Calculated properties

crystal & space group & theory & result & experiment \\
\hline
sodium cobalt fluoride (NaCoF$_3$) & Pnma & r²SCAN+U & maximum altermagnetic spin splitting 0.01 eV; average altermagnetic spin splitting 0.003 eV; energy by which the lowest altermagnetic ordering is favored over its best non-AM competitor 3.5 meV per magnetic atom & - \\
U2Ge & Pnma & r²SCAN & magnetization M 0.00 μB per atom & - \\
zirconium iodide (ZrI$_3$) & P6$_3$/mcm & r²SCAN+D3 & density 5.12 g/cc; E$_{hull}$ (compound itself excluded from the hull) 6 meV atom⁻¹; N(E$_F$) 0.34 per eV per atom & density 5.18 g/cm³ (hexagonal) \\
Li4CuTeO6 & C2/m & r²SCAN & maximum local moment m$_{max}$ 0.65 μB; net magnetization 0.00 T; energetic preference for ferromagnetism over the lowest-lying alternative ordering -20 meV per magnetic atom & - \\
LiB3N6 & P31m & GGA-PBE & calculated band-gap energy 4.00 eV & - \\
cesium potassium vanadium fluoride (CsKVF$_7$) & Cmme & r²SCAN+U & density 3.28 g/cc; E$_{hull}$ (compound itself excluded from the hull) 45 meV atom⁻¹ & - \\
Si$_4$H & P2/m & GGA-PBE & volume 21.5 Å3/atom & - \\
sodium mercury fluoride (Na$_2$Hg$_3$F$_{12}$) & C2/m & r²SCAN & calculated E$_g$^dir 0.37 eV & - \\
AgSe2 & Pa-3 & r²SCAN & density 6.38 g/cc; E$_{hull}$ (compound itself excluded from the hull) -22 meV atom⁻¹; atomization energy per atom 2.73 eV/atom; N(E$_F$) 0.50 per eV per atom & - \\
potassium nickel iodide (K$_2$NiI$_6$) & P4/mnc & r²SCAN+rVV10 & density 4.70 g/cc; E$_{hull}$ (compound itself excluded from the hull) 80 meV atom⁻¹; atomization energy per atom 2.51 eV/atom & - \\
GaTeBr & Pnnm & r²SCAN+rVV10 & density 4.98 g/cc; E$_{hull}$ (compound itself excluded from the hull) -48 meV atom⁻¹; atomization energy per atom 3.01 eV/atom & GaTeBr (phase not stated): density 4.83 g/cm³ \\
gallium rhodium iodide (GaRhI$_6$) & F222 & HSE & calculated E$_g$^dir 1.91 eV & - \\